rev-vdW-DF2 gives Ga on the Pb site (Ga_Pb) in PbNi3SnS2 (R-3m, no. 166) (1 in every 4 substituted) (remark: doubtful: it includes the strain energy of another functional's geometry) a substitution energy E_sub of -0.10 eV.